Ag3InP2O8 (C2/m)
functional: DFT-r2SCAN
hole mass (harmonic mean over directions): 3.359 m_e

CaMgMo2N6 (P1), +2% biaxial strain in the (010) plane, other dimensions held
functional: DFT-r2SCAN
hole mass (harmonic mean over directions): 1.163 m_e
energy relative to the unstrained cell: 7.550 meV/atom
mean in-plane stress, positive in tension: 4.537 GPa

Li3Nb2S11 (C2/c)
functional: DFT (LDA)
hole mass (harmonic mean over directions): 1.347 m_e

InSiTe3, sheet, +1.5% biaxial strain in its plane
functional: GLLB-SC
hole mass (harmonic mean over directions): 0.387 m_e

CClN (Pmmn), at p = 1.5 GPa
functional: DFT (LDA)
remark: doubtful
hole mass (harmonic mean over directions): 2.022 m_e

KBaP (F-43m)
functional: DFT-HSE06
remark: doubtful
hole mass (harmonic mean over directions): 1.244 m_e

NiPdSn2S6 (Cm), same cell size and shape as PdPtSn2S6
functional: rev-vdW-DF2
hole mass (harmonic mean over directions): 2.237 m_e

Cu2HgSiS4 (I-42m), at p = 8 GPa
functional: DFT-PBEsol
hole mass (harmonic mean over directions): 0.373 m_e

GeH3BCl5NSi (P2_1/m), at p = 2 GPa
functional: rVV10
hole mass (harmonic mean over directions): 2.022 m_e

C21H12OSe2 (P2/c)
functional: PBEsol+D3
hole mass (harmonic mean over directions): 1.380 m_e

PbHg2S3 (Cc)
functional: DFT-PBEsol
hole mass (harmonic mean over directions): 0.949 m_e
median energy of the optical transitions: 3.711 eV

MgGaSiN3 (Cc), ε_biax = +2% in the (001) plane
functional: mTASK
hole mass (harmonic mean over directions): 1.269 m_e

Cu2ZnTiSe4 (I-42m)
functional: DFT-PBEsol
hole mass (harmonic mean over directions): 1.710 m_e

C18H16Cl2N4Pd (P-1), at p = 2 GPa
functional: DFT-r2SCAN
remark: doubtful
hole mass (harmonic mean over directions): 5.085 m_e

PbAg2C2O6 (P-3)
functional: SCAN
remark: doubtful
hole mass (harmonic mean over directions): 4.248 m_e

SnSSe (Ima2)
functional: rVV10
remark: doubtful
hole mass (harmonic mean over directions): 0.522 m_e